{"formula": "Cu3Au-type VPt3", "case": "Ta atom occupying a vanadium lattice site, 1 of 8 replaced", "xc": "r2SCAN meta-GGA", "remark": "doubtful: it includes the strain energy of another functional's geometry", "substitution energy E_sub [eV]": -0.9}
{"formula": "Ta3Ge4Si2", "sg": "No. 21", "xc": "PET-OMat-S (machine-learned potential)", "ΔHf [eV/atom]": -0.3}